Calculated properties

CdSn6ZnO8 (Pm), neutral Sn vacancy (site 6 of 6), 32-atom cell, from the pure elements by SevenNet-0 (machine-learned potential) (remark: doubtful: it includes the strain energy of another functional's geometry) → formation enthalpy 1.91 eV
tetragonal LaCo2SiP (I4mm), neutral V_Si center, periodic cell with 25 atoms by DFT (r2SCAN) → average nearest-neighbor outward relaxation at the defect site 0.203 angstrom, maximum host-atom displacement Δr_max 0.204 angstrom
rhombohedral zirconium sulfide (Zr2S3) (R-3), (11-20) surface, d_slab = 9.2 Å by DFT (PBEsol) → surface formation energy 0.87 J/m²
3R beta-CuCNS, Al_C center, 1/13 substitution by DFT (r2SCAN) → net spin magnetisation per cell 1 μ_B, highest spin magnetic moment among all atomic sites 0.466 μ_B